## otherwise hydrogen-covered silicon (001)-(2×1) surface, reaction SiH3CH3(g) → SiH2CH3* + H* (dissociative adsorption) at the two atoms of one dimer (bare Si and bare Si), A = 2.36 nm² per surface cell
HSE06-D3(BJ)//r2SCAN+rVV10 with a CCSD(T) cluster correction results
remark: not checked against measurements
adsorption energy before reaction (negative if bound): -0.42 eV
reaction energy relative to the separated reactants: -2.41 eV

## α-cristobalite SiO₂(101) with 4.9 single Si-OH groups per nm², reaction O-Zr(NMe2)3* + H → O-Zr(NMe2)2* + HNMe2 (ligand's removal by a hydrogen atom; following O-H* + Zr(NMe2)4 → O-Zr(NMe2)3* + HNMe2; the grafted Zr is bonded to one O and one OH of the surface), A = 1.63 nm² per surface cell
rev-vdW-DF2//r2SCAN+rVV10 results
remark: not checked against measurements; an electron probably moves on adsorption; the surface has already gained unpaired spins
adsorption energy before reaction (negative if bound): -0.76 eV

## amorphous Si3N4 with 4.3 NH2 and 4.3 NH per nm², reaction N-H* + SiMe3(NMe2) → N-SiMe3* + HNMe2 (first ligand exchange), A = 1.16 nm² per surface cell
r2SCAN+rVV10 results
remark: not checked against measurements; one patch of a glass that a learned potential made
adsorption energy before reaction (negative if bound): -0.68 eV
ΔE_rxn from the separated reactants to the separated products, at the most favourable site found: -0.55 eV

## Si₀.₅Ge₀.₅(100)-(2×1) with its dimer atoms each bearing one F, etch step F2(g) → F (on a further Si and a further Ge) + F (on its neighbour Ge), with the surface's Si-Ge parted (the first reaction of F2 near the Ge-Ge back bond of (*Ge)2(*SiF)GeF), surface area of 1.22 nm² per cell
r2SCAN+rVV10 results
remark: not checked against measurements; one random arrangement of the alloy
adsorption energy before reaction (negative if bound): -0.28 eV
reaction energy from the separated reactants to the product: -5.06 eV

## Cl-terminated Ge(111), reaction SiH4(g) + Cl* → SiH3* + HCl(g) (exchange with a surface group; the two bonds swap partners) at a surface Ge atom, A = 1.25 nm² per surface cell
HSE06-D3(BJ)//r2SCAN+rVV10 results
remark: not checked against measurements
adsorption energy before reaction (negative if bound): -0.18 eV
E_rxn (separated products vs. separated reactants): 0.01 eV
reaction energy ΔE, separated reactants → adsorbed products (before desorption): -0.18 eV
desorption energy of the gaseous product: 0.19 eV

## Si(001)-(2×1) with H on the surrounding sites and one subsurface C atom right under the reaction site, reaction Ge2H6(g) → GeH3* + GeH3* (dissociative adsorption) at the two atoms of one dimer (bare Si and bare Si), A = 2.36 nm² per surface cell
HSE06-D3(BJ)//r2SCAN+rVV10 results
remark: not checked against measurements
adsorption energy before reaction (negative if bound): -0.74 eV
reaction energy relative to the separated reactants: -2.93 eV